DFT results

Al2B2N2AsP (P3m1) (1 + 1 superlattice) was studied in PBE, where its formation energy from the elements equals -0.6 eV per atom.

Within PBEsol+D3, SiGeC6 (P-4m2) (1 + 1 superlattice) is found to have a Θ_D (elastic) of 1222 K.

Within PBEsol, HfVAl2Sb2 (F222) is found to have a volume of 18 Å^3/atom.

IrPt (P-3m1) (2 + 2 superlattice) was studied in rev-vdW-DF2, where its mean density of states in a window of roughly ±0.4 eV centred on E_F equals 1.369 states/eV per atom.

Within HSE06@PBE, a sheet of WSSe (two layers, turned 180°, Se over S) (remark: doubtful) is found to have an electron affinity (EA) of 4.3 eV.

Within HSE06, a two-dimensional crystal of WSTe (two layers, turned 180°, S over W) is found to have a theoretical lowest direct bandgap of 1.015 eV.

Within r²SCAN, Zr2S3Te (C2) is found to have a volume of 34 Å^3/atom.

HgGeO3 (R-3c) was studied in MACE-MPA-0 (machine-learned potential), where its formation energy from the elements equals -1.1 eV per atom.

A two-dimensional crystal of HfSTe (two layers, turned 180°, S over Hf) was studied in PBE+D3(BJ), where its vacuum work function equals 5.3 eV.

Within r2SCAN+rVV10, a two-dimensional crystal of GeBi2SeTe3 (remark: doubtful: it includes the strain energy of another functional's geometry) is found to have a formation energy from the elements of -0.1 eV per atom.

A two-dimensional crystal of Pt2SeTe was studied in LDA (remark: doubtful), where its vacuum work function equals 4.8 eV.

Mg3In3SiGe (Pm) (1 + 1 superlattice) was studied in r2SCAN+D3(BJ), where its mean density of states in a window of roughly ±0.4 eV centred on E_F equals 0.325 states/eV per atom.